{"formula": "bcc Ta", "case": "(110) slab, 11.7 Å film", "xc": "rSCAN", "work function [eV]": 4.9, "experimental value": "work function 4.8 eV (single crystal, (110) face, linear temperature fit extrapolated to 0 K, thermionic emission)"}
{"formula": "Bi₂YLi₃", "sg": "No. 164", "case": "(101̄0) slab, 16.1 Å film", "xc": "DFT-PBEsol", "work function [eV]": 3.6}
{"formula": "RuMo", "sg": "No. 187", "case": "(112̄0) slab, 8.2 Å film", "xc": "r2SCAN+SOC", "work function [eV]": 4.2}
{"formula": "orthorhombic NiSi", "sg": "No. 62", "case": "(100) slab, 7.8 Å film", "xc": "DFT-r2SCAN", "work function [eV]": 4.9, "experimental value": "NiSi (Pnma): work function 4.7 eV"}